MoTaW (P3m1), (11-20) surface plane, 6.8 Å thick
functional: rev-vdW-DF2
density of states within about 0.2 eV of the Fermi level: 0.983 states/eV per atom

tantalum mononitride (TaN), thin (11-20)-oriented layer, ca. 7 Å thick, outermost tantalum exchanged for niobium
functional: DFT (PBE)
density of states within about 0.2 eV of the Fermi level: 0.532 states/eV per atom

GePt₂Si (Pmc2₁), (010) surface plane, 6.1 Å thick
functional: DFT (PBE)
density of states within about 0.2 eV of the Fermi level: 0.537 states/eV per atom

InSc₂, thin (10-10)-oriented layer, ca. 9 Å thick, outermost scandium exchanged for hafnium
functional: DFT-LDA
density of states within about 0.2 eV of the Fermi level: 1.237 states/eV per atom